Simulation summary

crystal & symmetry & functional & remark & result \\
\hline
BaMgAgAl$_{2}$ & Imm2, orthorhombic & r2SCAN & - & reflectance trough wavelength 410 nm; dip reflectance 52 % \\
ScSi & Pnma & r2SCAN & - & CIELAB lightness L* 72; color coordinate a* 1; CIE 1976 b* coordinate 0.00; chroma C* 1 \\
ScPd$_{3}$Au$_{4}$ & Immm, orthorhombic & r2SCAN & - & unscreened Drude ħω_p 4.65 eV; smallest eigenvalue of the unscreened plasma frequency tensor 3.86 eV; absorptance averaged over the solar spectrum in the opaque limit 39 %; luminous transmittance of a 10 nm thick film 18 %; width of the hyperbolic frequency range 0.00 eV; absorptive part ε$_{2}$ of the interband dielectric function averaged from 800 to 2500 nm 32 \\
SrAu8Zn4 & I4/mmm & r2SCAN & - & Sr-site V$_{zz}$ 1.59 ×10²¹ V/m²; asymmetry parameter of the electric field gradient at Sr 0.00; abs(C$_{Q}$) for Sr 11.7 MHz; highest pure quadrupole resonance frequency of strontium 1.96 MHz; Zn-site V$_{zz}$ 3.24 ×10²¹ V/m²; asymmetry parameter of the electric field gradient at Zn 0.63 \\
C$_{4}$H$_{12}$Cl$_{4}$Se$_{2}$Te & P2$_{1}$/c, monoclinic & r2SCAN+rVV10 & - & calculated min. direct gap (incl. SOC) 1.75 eV \\
Sc$_{2}$PtSi & P2$_{1}$/m, monoclinic & r2SCAN & - & width of the hyperbolic frequency range 0.00 eV; absorptive part ε$_{2}$ of the interband dielectric function averaged from 800 to 2500 nm 34 \\
NdCuW$_{2}$O$_{8}$ & P$\bar{1}$, triclinic & r2SCAN & - & elastic stiffness constant C$_{24}$ 0.7 GPa; elastic stiffness constant C$_{25}$ 10.0 GPa; elastic stiffness constant C$_{26}$ -37.1 GPa; elastic stiffness constant C$_{34}$ 7.6 GPa; elastic stiffness constant C$_{35}$ -17.6 GPa; elastic stiffness constant C$_{36}$ -21.7 GPa \\
YMgPt$_{2}$Ga$_{4}$ & Amm2, orthorhombic & r2SCAN & metallic, and in good metals electrons carry most of the heat & K/μ 2.35; longitudinal speed of sound 4.33 km s⁻¹; shear wave velocity 2.26 km s⁻¹; Debye-averaged speed of sound 2.53 km s⁻¹; T$_{D}$ 288 K; amorphous limit of the lattice thermal conductivity 0.72 W/m·K \\